According to PBEsol, RbLiSe in P-6m2 has a m_e* of 0.27 m₀.
At the PBEsol level, MgIn2S4 (magnesium indium sulfide) in P-42m shows a m_e* of 0.20 m₀.
At the r2SCAN level, Na2LiPSe4 in I-4 shows a m_e* of 0.74 m₀.
According to LDA, Si3CO8 in C2 has a m_e* of 0.53 m₀.
At the rev-vdW-DF2 level, Zn5STe4 in R3m shows a m_e* of 0.09 m₀.
At the r2SCAN level, Ca3SrTaNbO9 in P3m1 shows a m_e* of 0.70 m₀.
According to PBEsol, Mg7Se3Te4 in R3m has a m_e* of 0.20 m₀.
According to PBEsol+D3(BJ), perovskite magnesium metagermanate in Pnma has a m_e* of 0.38 m₀.
According to TASK, K3H2Cl in P-3m1 (remark: doubtful) has a m_e* of 0.63 m₀.
At the PBEsol level, GaPSSe3 in P1 shows a m_e* of 0.65 m₀.
At the SCAN+rVV10 level, Li2GaBO4 in I-4 shows a m_e* of 0.55 m₀.
According to LDA, Ba2ScAgO4 in P4/mmm has a m_e* of 1.65 m₀.
According to AM05, Na2Be2AsP in Imma (remark: doubtful) has a m_e* of 0.50 m₀.
At the LDA level, AgHgPTe4 in Pc shows a m_e* of 0.06 m₀.
At the r2SCAN level, Ag3VSe4 in P-43m (remark: doubtful) shows a m_e* of 3.71 m₀.
According to optB88-vdW, Li2TeI3Br3 in Cm (remark: doubtful) has a m_e* of 0.69 m₀.
According to r2SCAN, LiICl2 in R-3m (remark: doubtful: it relaxed to a cell whose proportions differ from the given one's by over 8%) has a m_e* of 1.80 m₀.
At the TASK level, KTaSe2 in P-6m2 (remark: doubtful) shows a m_e* of 0.36 m₀.
According to r2SCAN-L, CsKPdBr4 in I-4m2 has a m_e* of 1.08 m₀.
At the LDA level, Sc3In3AlN7 in R3m shows a m_e* of 0.42 m₀.
At the PBEsol level, Mg4CdZnO6 in P2/m shows a m_e* of 0.29 m₀.
According to HSE06+D3(BJ), SrKTlO2 in C2/m has a m_e* of 0.60 m₀.
At the LDA level, Zn2InGa3O8 in R-3m shows a m_e* of 0.23 m₀.
At the rVV10 level, Ca3In3S3I2Cl in Cm (remark: doubtful) shows a m_e* of 1.19 m₀.
According to LAK, InAlO3 in R3m has a m_e* of 0.29 m₀.
At the HSE06 level, Sb2S5 (antimony pentasulfide) in C2/c shows a m_e* of 0.24 m₀.
According to r2SCAN, LaFeF6 in Fm-3m (remark: doubtful) has a m_e* of 5.74 m₀.
According to r2SCAN+D4, Al2SSe2 in Imm2 has a m_e* of 0.37 m₀.
According to r2SCAN, B7P2As3Sb2 in R3m has a m_e* of 0.32 m₀.
According to PBEsol, FrRuCl4F2 in P-1 (remark: not the ground state; doubtful: the gap is so narrow that the bands may be inverted) has a m_e* of 0.87 m₀.
According to PBEsol, Al3BN2P2 in P-4m2 (remark: doubtful: the gap is so narrow that the bands may be inverted) has a m_e* of 0.37 m₀.
According to PBEsol, SrTiF6 (strontium hexafluorotitanate) in R-3m has a m_e* of 4.43 m₀.